We ran rev-vdW-DF2 on GeBiSbSe$_{4}$ (R3m, no. 160) and found that its average volume per atom is 26.6 Å^3/atom.